We ran CCSD(T)//ωB97X-D3(BJ) on cleavage of the Al(OH2)–H bond in gas-phase AlH(OH2) (remark: not checked against measurements; a structure keeps a stray imaginary mode) and found that its bond dissociation energy at 0 K is 3.11 eV.